According to PET-OMat-S+D3(BJ) (machine-learned potential), orthorhombic Cs2NiBi2 in Cmcm has a formation energy of -0.17 eV per atom.
According to r2SCAN+D3(BJ)-ATM, monoclinic Y6Bi2Sb3Te in C2/m has a density of states within about 0.4 eV of the Fermi level of 0.210 states/eV per atom.
At the rSCAN level, orthorhombic Ta2WSn in Ama2 shows a density of states within about 0.4 eV of the Fermi level of 0.462 states/eV per atom.
At the r2SCAN level, a bismuth substitutional on arsenic in tetragonal CaPd2PAs in I4mm (sublattice concentration 1/9) shows a lattice constant a of 4.244 Å, a lattice constant c of 10.06 Å, a mean distance from the doped site to its 5 nearest neighbours of 2.758 Å and a change in volume per atom of 1.957 %.
According to r2SCAN+D3(BJ)-ATM, a neutral phosphorus-on-zinc antisite defect in tetragonal Zn2PBr in P-4m2 (32-atom simulation cell, with respect to the elemental phases) (remark: doubtful: it includes the strain energy of another functional's geometry) has a formation energy of 1.96 eV.
At the PBEsol level, a neutral nickel-on-platinum antisite defect in hexagonal YPt2Ni3 in P6/mmm (36-site supercell) (remark: doubtful) shows a net spin moment of the cell of 4.174 μB.
At the r2SCAN level, a neutral vacancy on the ruthenium sublattice (site 2 of 2) in orthorhombic NbWRu2O8 in Pmmm (36-site supercell) shows a mean outward shift of the defect site's first shell of neighbours of 0.169 Å and a largest shift of a host atom of 0.219 Å.
According to PBEsol, a neutral gallium-on-indium antisite defect (next to 2 As and 2 Sb) in orthorhombic In2Ga3AsSb4 in Imm2 (30-atom simulation cell, with respect to the elemental phases) has a formation energy of -0.11 eV.
At the PBEsol level, tetragonal K2MoOF5 in I4mm shows a formation energy of -2.64 eV per atom.
At the LDA level, Ge substituting for Ga (next to 4 Bi and 4 Ga) in Ga3Bi in P4mm (1 in 24) shows a density of states within about 0.4 eV of the Fermi level of 0.440 states/eV per atom.
According to PET-OMat-S (machine-learned potential), Sn substituting for Ga (12-fold site) in ScPt2Ga7 in Fmmm (1 in 21) has a substitution energy of 0.35 eV.
At the LDA level, a nanosheet of monoclinic HfTiSSe3 in Pm (1L) shows a density of states within about 0.2 eV of the Fermi level of 0.178 states/eV per atom.